{"compound": "Sn₃SeTe₂(11-20) surface", "space_group": "P-3m1, No. 164", "system": "film 4.5 angstroms in thickness", "method": "hybrid DFT (HSE06)", "E_vac − E_CBM [eV]": 3.6}
{"compound": "InGa₃As₃Sb(010) surface", "space_group": "Cm, No. 8", "system": "film 8.3 angstroms in thickness", "method": "DFT (PBEsol)", "E_vac − E_CBM [eV]": 4.0}
{"compound": "BeCd₂SSe₂(010) surface", "space_group": "Imm2, No. 44", "system": "film 12.3 angstroms in thickness", "method": "HSE06@PBE", "E_vac − E_CBM [eV]": 3.8}
{"compound": "BiSbS₃", "space_group": "Cm, No. 8", "system": "isolated sheet, thickness 1 layer", "method": "PBE+D4", "remark": "doubtful", "E_vac − E_CBM [eV]": 5.1}